First-principles data

Compound	Space group	System	Theory	Remark	Surface energy [J/m2]	experiment
CaF2	Fm-3m	(331) surface	r²SCAN+rVV10	-	0.77	CaF2 (Fm-3m): surface energy = 0.45 J/m² (298 K)
HoMn6Sn6(0001) surface	P6/mmm, #191	-	r2SCAN	-	0.83	-
Hf5Al2C3(01-12) surface	R-3m, #166	-	r2SCAN	-	2.02	-
PdSnSe2	Pmn21	(010) surface	r²SCAN+rVV10	-	0.53	-
La2NiPtO6(0 1 1) surface	P21/c, #14	-	r2SCAN	may be polar	1.72	-
Ca3Ga2Sn2GeO12(1 1 0) surface	I41/acd, #142	-	r2SCAN	-	2.01	-
Ra4Hf3TiO12(1 0 0) surface	P4/mmm, #123	-	r2SCAN	-	1.12	-
Y4CoCu3(2 0 1) surface	Pm, #6	-	r2SCAN	-	1.25	-
BaMg10Ag2(0 1 2) surface	Fmmm, #69	-	r2SCAN	-	0.78	-
CrPd2Cu(0 0 1) surface	P4/mmm, #123	-	r2SCAN	-	1.75	-
Hf4ZrN5(3 1 0) surface	I4/m, #87	-	r2SCAN	-	1.63	-
Li2RuO3	C2/m	(131) surface	r2SCAN	-	1.02	-
Mg2Pd3Au(1 0 3) surface	P4/mmm, #123	-	r2SCAN	-	1.27	-
MoRu3(10-10) surface	P-6m2, #187	-	r2SCAN	-	2.81	-
RbV3O8(1 0 -1) surface	P21/m, #11	-	r2SCAN	-	0.33	-
MgHgZn2S4(1 1 0) surface	I-4, #82	-	r2SCAN	perhaps lowered by a distortion	0.83	-